{"compound": "Mo(NH3)Cl3 on Mo/N-terminated β-Mo2N(001)", "method": "rev-vdW-DF2", "remark": "some starts fell apart, so it may be short-lived", "minimum Mo-Mo bond length between adsorbate and surface [Å]": 2.30, "minimum adsorbate–surface Cl–Mo distance [Å]": 2.44, "maximum Mo-Cl bond length within the adsorbate [Å]": 2.85, "intra-adsorbate Mo–N bond length [Å]": 2.25, "maximum N-H bond length within the adsorbate [Å]": 1.03}
{"compound": "MoO2F(ads) on O-precovered Mo(110) with an O areal density of 10.7 × 10^14 cm⁻²", "system": "1.12 nm² cell", "method": "rev-vdW-DF2", "remark": "the layer rearranges into a higher form than its reference, and a lower one may exist; the layer has a lower arrangement that the search missed", "minimum Mo-Mo bond length between adsorbate and surface [Å]": 2.65, "minimum adsorbate–surface O–Mo distance [Å]": 2.07, "intra-adsorbate Mo–F bond length [Å]": 1.84, "maximum Mo-O bond length within the adsorbate [Å]": 1.97}